crystal, symmetry, method, mean distance from Ir to its 6 nearest neighbours [Å], mean distance from Co to its 6 nearest neighbours [Å]
monoclinic Ba2Co3IrCu2, Pm, DFT-r2SCAN, 2.464, 2.435